Al2In2N3P (Pmm2, no. 25), +2.25% biaxial strain parallel to (001), zero out-of-plane strain | DFT-PBEsol | electronic density of states near the Fermi level (within about 0.2 eV): 0.082 states/eV per atom | strain energy E_s: 12.75 meV/atom | avg. in-plane stress (+ = tension): 6.000 GPa
CaGa6 (Pm-3m, no. 221) | DFT (LDA) | electronic density of states near the Fermi level (within about 0.2 eV): 0.245 states/eV per atom
α-molybdenum disilicide | DFT-r2SCAN | electronic density of states near the Fermi level (within about 0.2 eV): 0.072 states/eV per atom
AsO6Pb2V (Amm2, no. 38), with the lattice vectors of Pb2SbVO6 | DFT-PBEsol (remark: doubtful) | electronic density of states near the Fermi level (within about 0.2 eV): 0.225 states/eV per atom
AuBiH4 (Cmmm, no. 65), under 3 GPa | optB88-vdW | electronic density of states near the Fermi level (within about 0.2 eV): 0.232 states/eV per atom
BiLaO6Ti2 (R32, no. 155) | DFT-PBE | electronic density of states near the Fermi level (within about 0.2 eV): 0.447 states/eV per atom
Cd3Se2SnTe2 (P4mm, no. 99) | optB88-vdW | electronic density of states near the Fermi level (within about 0.2 eV): 0.268 states/eV per atom
CaGeSb2Zn (P-6m2, no. 187) | rev-vdW-DF2 | electronic density of states near the Fermi level (within about 0.2 eV): 0.331 states/eV per atom
purple plague (AuAl2) (Fm-3m, no. 225), +1% uniaxial deformation along [111], cell otherwise fixed | optB88-vdW | electronic density of states near the Fermi level (within about 0.2 eV): 0.312 states/eV per atom | Fermi velocity averaged over the Fermi surface: 10.99 10⁵ m/s | strain energy E_s: 1.003 meV/atom | σ (uniaxial, tension positive): 1.603 GPa
B2 CdY (Pm-3m, no. 221) | optB88-vdW | electronic density of states near the Fermi level (within about 0.2 eV): 1.229 states/eV per atom | Fermi velocity averaged over the Fermi surface: 2.887 10⁵ m/s
C3Nb2W (P-3m1, no. 164), under 2.5 GPa | LDA (VWN) | electronic density of states near the Fermi level (within about 0.2 eV): 0.409 states/eV per atom
Cd2CuO4Zn (Amm2, no. 38) | DFT-PBEsol (remark: doubtful) | electronic density of states near the Fermi level (within about 0.2 eV): 0.108 states/eV per atom | spin polarization P close to the Fermi level: 16.26 %
BiClInLi (P-6m2, no. 187) | DFT-PBEsol (remark: doubtful) | electronic density of states near the Fermi level (within about 0.2 eV): 0.894 states/eV per atom
HfNbO4 (P-4m2) | DFT-r2SCAN | electronic density of states near the Fermi level (within about 0.2 eV): 0.663 states/eV per atom
BInNSb (R3m, no. 160) | r²SCAN+rVV10 | electronic density of states near the Fermi level (within about 0.2 eV): 0.113 states/eV per atom
CHfNTi (P4/mmm, no. 123), +0.8% [001] uniaxial strain | DFT-PBEsol | electronic density of states near the Fermi level (within about 0.2 eV): 0.304 states/eV per atom | Fermi velocity averaged over the Fermi surface: 6.484 10⁵ m/s | strain energy E_s: 1.292 meV/atom | σ (uniaxial, tension positive): 4.543 GPa
NbRu2 (P6422, no. 181), under 4.5 GPa | DFT-PBE | electronic density of states near the Fermi level (within about 0.2 eV): 1.226 states/eV per atom
MgZn (Pm-3m, no. 221), under 7.5 GPa | DFT-PBEsol | electronic density of states near the Fermi level (within about 0.2 eV): 0.293 states/eV per atom | Fermi velocity averaged over the Fermi surface: 12.67 10⁵ m/s
WP2 (C2/m), -1.5% uniaxial strain along [010] | DFT-PBEsol | electronic density of states near the Fermi level (within about 0.2 eV): 0.263 states/eV per atom | strain energy E_s: 3.114 meV/atom | σ (uniaxial, tension positive): -4.489 GPa
MnCoAlSi (F-43m), +1.5% uniaxial strain along [111] | DFT-PBE (remark: doubtful) | electronic density of states near the Fermi level (within about 0.2 eV): 0.744 states/eV per atom
Sr2TiRuO6 (I4/m), -1% biaxial strain in the (110) plane | DFT-PBE | electronic density of states near the Fermi level (within about 0.2 eV): 0.578 states/eV per atom | strain energy E_s: 2.914 meV/atom | avg. in-plane stress (+ = tension): -3.737 GPa
Co3Cu2Ni (Cm, no. 8) | RPBE | electronic density of states near the Fermi level (within about 0.2 eV): 0.987 states/eV per atom | spin polarization P close to the Fermi level: -67.23 % | maximum local spin moment: 1.689 μ_B
rocksalt hafnium nitride | optB88-vdW | electronic density of states near the Fermi level (within about 0.2 eV): 0.310 states/eV per atom | Fermi velocity averaged over the Fermi surface: 10.70 10⁵ m/s | G_VRH: 156.0 GPa | modulus of elasticity (Hill average): 393.9 GPa | elastic modulus C11: 602.6 GPa | elastic modulus C12: 113.4 GPa [experimental value: shear modulus 141 GPa (isotropic average), Young's modulus 530 GPa (fcc), C11 679 GPa (rock salt), C12 119 GPa (rock salt)]
CoFeMnNi5 (Pmm2, no. 25) | DFT-r2SCAN | electronic density of states near the Fermi level (within about 0.2 eV): 0.442 states/eV per atom | spin polarization P close to the Fermi level: -34.31 % | maximum local spin moment: 3.511 μ_B